Task: estimate the r²SCAN+rVV10 result for C13H17BrO3 [P21] (remark: elastically unstable).
Answer: elastic constant C46 2.5 GPa

Task: estimate the r²SCAN+U result for BaMo2(P2O7)2 [C2/c].
Answer: elastic constant C44 26.4 GPa, elastic constant C55 64.0 GPa, elastic constant C66 43.3 GPa, elastic constant C15 -3.3 GPa, elastic constant C25 16.0 GPa and elastic constant C35 21.0 GPa